First-principles data

perovskite (SrTiO3)_8 containing 2 Sr-site Ca and 2 Ti-site Hf (one quasi-random cell, stress-free) was studied in PBEsol (remark: not checked against measurements; the perovskite cell's tilts and polarity may come from its cation order), where its total energy relative to the perovskite end members (0.75 SrTiO3 + 0.25 CaHfO3) equals 96.3 meV per formula unit.